{"compound": "a-ZrO2 on a-Al2O3", "system": "Al atom (bonded to 4 O at 1.73 to 1.75 Å; 5.6 Å into the amorphous Al2O3 from the interface) in a stack", "method": "HSE06", "remark": "one small model of the interface", "ground-state IAO charge of Al [e]": 1.37}
{"compound": "Al2O3-on-Al0.25Ga0.75N heterostructure with (0001) substrate orientation", "system": "Al atom (bonded to 4 O at 1.74 to 1.79 Å; 2.2 Å from the defect's centre; 4.8 Å into the amorphous Al2O3 from the interface at the Ga face (0001) of Al0.25Ga0.75N) at an O vacancy (charge +2; 3.9 Å into the amorphous Al2O3 from the interface at the N face (000-1) of Al0.25Ga0.75N) in a stack", "method": "HSE06", "remark": "one small model of the interface; the glass has partly ordered; includes a wider rearrangement of the stack; atoms move off their sites", "ground-state IAO charge of Al [e]": 1.32}
{"compound": "amorphous Al2O3 film on SnO(001)", "system": "Al atom (bonded to 4 O at 1.75 to 1.88 Å and 1 Sn at 2.97 Å; 0.8 Å into the amorphous Al2O3 from the interface) in a stack", "method": "HSE06 on HSE06+D3(BJ) geometries", "remark": "one small model of the interface", "ground-state IAO charge of Al [e]": 1.18}
{"compound": "a-Al2O3 on a-InGaZnO4", "system": "Al atom (bonded to 5 O at 1.80 to 1.96 Å; 0.1 Å into the amorphous Al2O3 from the interface) in a stack", "method": "HSE06", "remark": "one small model of the interface", "ground-state IAO charge of Al [e]": 1.23}
{"compound": "a-HfO2 on a-Al2O3", "system": "Al atom (bonded to 3 O at 1.83 to 1.87 Å and 1 Hf at 3.09 Å; 1.5 Å from the defect's centre; 1.1 Å into the amorphous Al2O3 from the interface) at an O vacancy (charge -2; 0.5 Å into the amorphous Al2O3 from the interface) in a stack", "method": "HSE06", "remark": "one small model of the interface", "ground-state IAO charge of Al [e]": 0.65}
{"compound": "a-Al2O3 on a-In3GaZn2O8", "system": "Al atom (bonded to 4 O at 1.74 to 1.85 Å; 2.4 Å from the defect's centre; 5.0 Å into the amorphous Al2O3 from the interface) at an O vacancy with added N (charge 0; spin moment 1 μB; 5.3 Å into the amorphous Al2O3 from the interface) in a stack", "method": "HSE06", "remark": "one small model of the interface", "ground-state IAO charge of Al [e]": 1.34}